NH2-functionalized (101) face of α-cristobalite SiO2 (4.9 groups/nm²), gain peak (mostly the symmetric N-H stretch of weakly hydrogen-bonded NH2 bonded to Hf and Si) in the infrared difference spectrum (after less before, reacting groups only, field normal to the surface, 20 cm-1 line width) of the step N-H* + HfCl4 → N-HfCl3* + HCl, 1.6 nm² cell
functional: r2SCAN+rVV10
remark: such values missed their lab check in r2SCAN+rVV10; one of several forms of this termination; the product may have lower forms
harmonic vibrational frequency: 3372 cm-1